Computed values

Task: estimate the r2SCAN result for orthorhombic hafnium digermanide (Pmmn).
Answer: calculated band gap 0.00 eV
Experiment gives HfGe2 (Cmcm) a band gap of 0 eV (a metal, no gap).